Simulation summary

Al replacing Hf in the TiN(111)/m-HfO2(001)/TiN(111) MIM stack, 3.1 Å from the electrode's outer plane at interface 1, in the monoclinic HfO2, at a site bonded to 6 O, 6.3×10¹³ per cm² by DFT (r2SCAN) (remark: one site in one model; not checked against measurements) → formation energy at the electrode's Fermi level, against fcc Al and hcp Hf 1.09 eV
gaseous Co(SiCl3), name: (trichlorosilyl)cobalt by ωB97X-D3(BJ) → Hirshfeld charge of the cobalt atom 0.27 e, Hirshfeld charge on the trichlorosilyl ligand -0.27 e, Hirshfeld spin density on Co 2.03, Hirshfeld spin population on the trichlorosilyl ligand -0.03
amorphous In-Zn oxide (In:Zn = 2:1), Zn atom (neighbours O at 1.81, 1.86 and 1.98 Å; nearest metal Zn at 2.86 Å; 2.28 Å from the defect) at an O vacancy (charge +2; the missing O was bonded to 1 In and 3 Zn; nearest metals Zn at 2.0 Å, Zn at 2.0 Å, Zn at 2.3 Å, In at 2.7 Å and In at 3.3 Å) by HSE06 ΔSCF on r2SCAN geometries (remark: not checked against measurements; a learned potential made the glass; without the cell's charged background, about 0.2 eV higher per unit of positive charge) → XPS chemical shift ΔEb of the Zn 2p level relative to its mean in the defect-free film 0.75 eV
a-InGaZnO (In:Ga:Zn = 2:3:1), Ga atom (bonded to 4 O; 2.77 Å from the defect) at interstitial H (charge +1; as a hydroxyl; nearest metals Ga at 2.4 Å, Ga at 2.5 Å, Ga at 2.8 Å, Ga at 2.8 Å and In at 3.2 Å) by HSE06 on r2SCAN geometries (remark: such values missed their lab check; a learned potential made the glass) → ⁷¹Ga quadrupole coupling C_Q (eQV_zz/h) 10.6 MHz
wurtzite AlN (P63mc), Al on N's site, charge +1, spin 3/2, about C3v symmetry, nucleus: N with 4 Al at 1.85 to 1.90 Å, 3.46 Å from the atom with the most spin, mean of 3 alike by r2SCAN on HSE06 geometries → e²Qq/h (¹⁴N) 0.31 MHz, spin-up minus spin-down electron count in the atom's Voronoi cell 0.038 electrons
gas-phase reaction NbF5 + H2 → NbHF4 + HF by CCSD(T)//PBE0-D3(BJ) (remark: not checked against measurements) → one-step enthalpic barrier at 298 K, measured from the isolated reactants 152.0 kJ mol⁻¹
reaction MoO2(acac)2(g) + 1/2 N2O(g) → Mo(s) + 7/2 CH3CHO(g) + 3 CO(g) + 1/2 N2(g), acac: acetylacetonate by CCSD(T) with measured sublimation enthalpies → change in enthalpy on reaction, ΔH, at 298 K 2.56 eV
amorphous InGaZnO4 with a low mass density of 4.75 g cm⁻³, O atom (bonded to 2 In and 2 Zn at 2.01 to 2.18 Å), defect-free, quenched sample 8 by HSE06 on r2SCAN geometries (remark: such values missed their lab check; a learned potential made the glass) → ¹⁷O C_Q 2.47 MHz
sapphire (alumina), F dopant on an O site neighboring a F dopant on an O site, in its lowest form at each charge by DFT (r2SCAN) (remark: not checked against measurements) → lowest principal value of the elastic dipole tensor for q = -2, EF = E_VBM (positive = expansive) 5.8 eV, elastic dipole tensor, middle principal component, q = -2, EF at VBM, positive if the defect expands the lattice 25.2 eV, largest principal value of the elastic dipole tensor in charge state -2 with the Fermi level at the VBM (positive for lattice expansion) 41.0 eV
cubic platinum dialuminide (Fm-3m), carbon trapped by the platinum vacancy, C next to 8 Al by DFT (r2SCAN) → lowest of the three local vibrational mode energies of C (host atoms fixed) 24 meV, intermediate ħω of the three localized C modes in a rigid host lattice 24 meV, highest vibrational mode energy ħω of C (host atoms fixed) 24 meV
perovskite (SrHfO3)_8 containing 1 Hf-site Nb and 1 O-site N, lowest arrangement found, stress-free, space group P1, pseudocubic axes a ≤ b ≤ c by DFT (LDA) (remark: not checked against measurements; the cell is polar, so this may be a frozen ferroelectric's response; includes local shifts around the defects) → formal-charge ionic polarization 4.0 μC cm⁻²
O-covered TiN(111) (1 ML O in the sites the next N layer would occupy), 1/3 of the O carrying H, (cyclopentadienyl)tris(dimethylamido)hafnium adsorbed, 0.93 nm² cell by optB88-vdW//r2SCAN+rVV10 (remark: not checked against measurements; crowded by its periodic images) → adsorption energy for molecular (undissociated) adsorption, negative if favourable -1.61 eV